Calculated properties

compound; case; method; remark; result
gaseous [MgBr2]2; name: magnesium dibromide dimer; G0W0@ωB97X-D3(BJ)//ωB97X-D3(BJ); not checked against measurements; "binding energy of occupied level 2 (counted from the highest, with levels of like energy grouped) 11.6 eV; binding energy of occupied level 3 (counted from the highest, with levels of like energy grouped) 12.2 eV; binding energy of occupied level 4 (counted from the highest, with levels of like energy grouped) 12.5 eV; binding energy of occupied level 5 (counted from the highest, with levels of like energy grouped) 13.0 eV; binding energy of occupied level 6 (counted from the highest, with levels of like energy grouped) 13.6 eV; binding energy of occupied level 7 (counted from the highest, with levels of like energy grouped) 14.2 eV"
gaseous BaO; name: barium monoxide; G0W0@ωB97X-D3(BJ)//ωB97X-D3(BJ); not checked against measurements; "binding energy of occupied level 2 (counted from the highest, with levels of like energy grouped) 6.2 eV; binding energy of occupied level 3 (counted from the highest, with levels of like energy grouped) 21.1 eV"
gaseous Al(vinyl); name: vinylaluminium; G0W0@ωB97X-D3(BJ)//ωB97X-D3(BJ); not checked against measurements; "binding energy of occupied level 2 (counted from the highest, with levels of like energy grouped) 10.4 eV; binding energy of occupied level 3 (counted from the highest, with levels of like energy grouped) 11.8 eV; binding energy of occupied level 4 (counted from the highest, with levels of like energy grouped) 14.0 eV; binding energy of occupied level 5 (counted from the highest, with levels of like energy grouped) 16.0 eV; binding energy of occupied level 6 (counted from the highest, with levels of like energy grouped) 18.8 eV; binding energy of occupied level 7 (counted from the highest, with levels of like energy grouped) 24.1 eV"
gaseous AlH3(NEtMe2); name: (ethyldimethylamine)trihydridoaluminium (DMEAA); G0W0@ωB97X-D3(BJ)//ωB97X-D3(BJ); not checked against measurements; "binding energy of occupied level 2 (counted from the highest, with levels of like energy grouped) 11.1 eV; binding energy of occupied level 3 (counted from the highest, with levels of like energy grouped) 13.2 eV; binding energy of occupied level 4 (counted from the highest, with levels of like energy grouped) 13.3 eV; binding energy of occupied level 5 (counted from the highest, with levels of like energy grouped) 13.4 eV; binding energy of occupied level 6 (counted from the highest, with levels of like energy grouped) 13.7 eV; binding energy of occupied level 7 (counted from the highest, with levels of like energy grouped) 14.1 eV"
gaseous AlCl2(NEt2); name: dichloro(diethylamido)aluminium; G0W0@ωB97X-D3(BJ)//ωB97X-D3(BJ); not checked against measurements; "binding energy of occupied level 2 (counted from the highest, with levels of like energy grouped) 11.8 eV; binding energy of occupied level 3 (counted from the highest, with levels of like energy grouped) 11.8 eV; binding energy of occupied level 4 (counted from the highest, with levels of like energy grouped) 12.1 eV; binding energy of occupied level 5 (counted from the highest, with levels of like energy grouped) 12.4 eV; binding energy of occupied level 6 (counted from the highest, with levels of like energy grouped) 12.6 eV; binding energy of occupied level 7 (counted from the highest, with levels of like energy grouped) 13.1 eV"
gaseous Ga(acac)3; name: tris(acetylacetonato)gallium; G0W0@ωB97X-D3(BJ)//ωB97X-D3(BJ); not checked against measurements; "binding energy of occupied level 2 (counted from the highest, with levels of like energy grouped) 9.5 eV; binding energy of occupied level 3 (counted from the highest, with levels of like energy grouped) 9.8 eV; binding energy of occupied level 4 (counted from the highest, with levels of like energy grouped) 10.9 eV; binding energy of occupied level 5 (counted from the highest, with levels of like energy grouped) 11.4 eV; binding energy of occupied level 6 (counted from the highest, with levels of like energy grouped) 11.9 eV; binding energy of occupied level 7 (counted from the highest, with levels of like energy grouped) 12.4 eV"